DFT results

Task: estimate the HSE result for ScTiFe2C [P4/mmm] (remark: doubtful: a missing or small moment may come from starting with too little spin, or none).
Answer: density of states within about 0.2 eV of the Fermi level 0.623 states/eV per atom

Task: estimate the evGW@r2SCAN result for Ge4Se3Te [Pm, #6] (+1.6% uniaxial deformation along [010]).
Answer: calculated smallest direct gap 1.141 eV

Task: estimate the r²SCAN result for Ta4CoW5 [P4/mmm] (on the lattice of Ta4NbW5).
Answer: density of states within about 0.2 eV of the Fermi level 0.547 states/eV per atom, spin polarisation near the Fermi level 6.70 % and largest spin moment on one atom 1.858 μB

Task: estimate the HSEsol result for Mo2Pd2GeSi [Pmc2_1, #26].
Answer: density of states within about 0.4 eV of the Fermi level 0.459 states/eV per atom